DFT results

Q: What does DD-PBE0 on HSE06 geometries give for Mo on Ge's site in diamond-cubic Ge (Fd-3m) (at the measured lattice, charge 0, spin 1, about Td symmetry, nucleus: Ge with 4 Ge at 2.45 Å, 4.03 Å from the atom with the most spin, mean of 12 alike) (remark: the isotropic part lacks core polarization)?
A: The ⁷³Ge Fermi contact hyperfine interaction is -6.40 MHz and the b(⁷³Ge) (hyperfine tensor with A∥ = a + 2b) is -0.35 MHz.